Computed values

HSE06 predicts that the H–vacancy complex (Hᵢ–V_Ga) in wurtzite gallium mononitride in P6₃mc (charge +1, spin 3/2, about Cs symmetry, nucleus: Ga with 4 N at 1.93 to 1.94 Å, 1.94 Å from the atom with the most spin, mean of 2 alike, the higher in isotropic coupling's size of 2 such) (remark: a state with opposed spins is lower; the ground state is unsure; the isotropic part lacks core polarization) has a principal ⁶⁹Ga hyperfine value (smallest in size) of -35.0 MHz, a principal ⁶⁹Ga hyperfine value (middle in size) of -35.3 MHz and a principal ⁶⁹Ga hyperfine value (largest in size) of -36.3 MHz.